RbPdPS4 (I4/mcm, #140) by derived from perturbation theory for the dielectric response (r²SCAN) → refractive index for light polarised along the slowest principal axis 2.50, average Born effective charge of Pd 0.32 e
K4Sn5 (I4mm, #107) by r2SCAN → calculated energy gap 0.14 eV
delafossite copper scandium oxide (R-3m, #166) by r2SCAN → crystal density 4.59 g/cm3, formation energy ΔEcp relative to the most competing phases 12 meV/atom, cohesive energy 5.99 eV/atom
Y3Ge3H2 (Cmcm, #63) by r²SCAN+rVV10 → magnetization M 0.00 μB per atom
LiIBr2 (P42/m, #84) by r²SCAN+D4 → magnetization M 0.00 μB per atom
K2NbSbO6 (I4/mmm, #139) by r2SCAN → crystal density 5.13 g/cm3, formation energy ΔEcp relative to the most competing phases 17 meV/atom, cohesive energy 5.04 eV/atom
BiI2Br (Pnma) by r²SCAN+D4 → crystal density 5.43 g/cm3, formation energy ΔEcp relative to the most competing phases 41 meV/atom
sodium monouranate (Cmmm, #65) by r2SCAN → crystal density 5.11 g/cm3, formation energy ΔEcp relative to the most competing phases 56 meV/atom, cohesive energy 5.47 eV/atom; vs measured: density = 5.71 g/cm³ (orthorhombic)